Calculated properties

Ca<sub>2</sub>Y<sub>3</sub>Pt<sub>2</sub> [#12]
functional: r²SCAN
field gradient Vzz (Pt): -19.7 ×10²¹ V/m²
field gradient's asymmetry (Pt): 0.07

PtTe [Cmcm]
functional: r²SCAN
field gradient Vzz (Pt): -17.4 ×10²¹ V/m²
field gradient's asymmetry (Pt): 0.90